Calculated properties

* K2Li4BiAs (space group Pmm2): HSE D_calc 3.092 g/cm³, mean NN distance 2.812 Å, unit-cell parameter a 4.639 Å, lattice parameter b 6.914 Å, unit cell dimension c 6.529 Å, average bond length from As to its 6 closest atoms 2.646 Å
* CSe (space group Pnma): r2SCAN+rVV10 V/N 27 Å³ per atom
* TiTaSi (space group P4/nmm): GGA-PBEsol (remark: doubtful: the cell is unstable against strain in DFT) elastic stiffness c11 182.8 GPa, elastic stiffness c12 222.0 GPa, elastic stiffness c13 84.01 GPa, elastic stiffness c33 360.5 GPa, elastic stiffness c44 68.97 GPa
* GaAl3N3Bi (space group P3m1): r²SCAN DOS within ~0.2 eV of EF 0.143 states/eV per atom